First-principles data

Q: What does PBEsol on HSE06 geometries give for the Ba_Hf–Sn_Hf complex in baddeleyite-type hafnium oxide (charge -1, spin 1/2, about C1 symmetry, nucleus: Sn with 6 O at 1.99 to 2.15 Å, part of the defect, 2.91 Å from the atom with the most spin)?
A: The Voronoi spin population of the atom is -0.003 electrons.